First-principles data

formula & space group & method & remark & enthalpy of formation [eV per atom] \\
\hline
FeB$_2$O$_4$ & #15 & PBEsol & not the ground state & -2.03 \\